Calculated properties

formula  method  remark  result
SiICH2CHCH2/NiSi(010) (Ni/Si-terminated, axis convention b < a < c)  rev-vdW-DF2  -  shortest adsorbate-to-substrate C–Si bond distance 1.95 Å; shortest adsorbate-to-substrate Si–Ni bond distance 2.29 Å; shortest bond from adsorbate Si to surface Si 2.38 Å; shortest adsorbate-to-substrate I–Si bond distance 2.88 Å; longest C-C bond length in the adsorbate 1.55 Å; r(C–Si) within the adsorbate 1.93 Å
CH2CHCHC adsorbate on the silicon-terminated (111) face of TiSi2 in the C54 structure  rev-vdW-DF2  the surface itself rearranges  shortest adsorbate-to-substrate C–Si bond distance 1.83 Å; shortest adsorbate-to-substrate C–Ti bond distance 2.23 Å; longest C-C bond length in the adsorbate 1.50 Å; d_max(C-H) within the adsorbate 1.11 Å